Within r²SCAN+rVV10, KLiPbCl6 (R3, rhombohedral) is found to have a cell volume per atom of 27 A^3/atom.

La2CoSn4 (P-1, triclinic) was studied in DFT-r2SCAN, where its cell volume per atom equals 27 A^3/atom.

BeGeN2 (Pna21, orthorhombic) was studied in DFT-PBE, where its cell volume per atom equals 9 A^3/atom.

La3Rh2 (R-3) was studied in DFT-r2SCAN, where its cell volume per atom equals 26 A^3/atom.

KCuI4 (Cmcm, orthorhombic) was studied in r²SCAN+rVV10, where its cell volume per atom equals 37 A^3/atom.

Cs4Pu3O12 (C2/m) was studied in DFT-r2SCAN, where its cell volume per atom equals 20 A^3/atom.

Ca2Al2(B2O5)(BO3)2 (P-1, triclinic) was studied in DFT-r2SCAN, where its cell volume per atom equals 10 A^3/atom.

Within DFT-r2SCAN, NaLiZnSi (F-43m, cubic) is found to have a cell volume per atom of 16 A^3/atom.